DFT results

1. substrate-free 1L 2H-WSe2 with one Ti adatom: r2SCAN+rVV10 with spin–orbit coupling (remark: such values missed their lab check) E(2+/1+) - E_VBM -0.47 eV, E_CBM - E(2+/1+) 1.88 eV, (+2/+1) transition level referenced to vacuum -5.56 eV
2. baddeleyite-type HfO2, C_O–H_i center, 4-fold Hf-coordinated O site, mean distance 2.20 Å, total magnetic moment 1 μB for q = 0 and 0 μB for q = -1, metastable configuration for q = 0: DD-r2SCAN (remark: one charge is never the lowest (negative U)) acceptor ionization energy (0/1-) 3.13 eV, E_CBM - E(0/1-) 3.45 eV
3. Si_Se in free-standing monolayer 2H-MoSe2: r2SCAN+rVV10 (remark: such values missed their lab check) acceptor ionization energy (0/1-) 0.96 eV, E_CBM - E(0/1-) 0.61 eV, (0/-1) transition level referenced to vacuum -4.62 eV
4. zinc blende InP, Ta_i center: DD-RSH-CAM (remark: a lower state may be missing; spin-orbit coupling matters here, and is left out; less sure for a partly filled d or f shell; a charge may not be stable; this method missed its lab check) E(4+/3+) - E_VBM 0.65 eV, E_CBM - E(4+/3+) 0.80 eV, E(3+/2+) - E_VBM 0.66 eV, E_CBM - E(3+/2+) 0.79 eV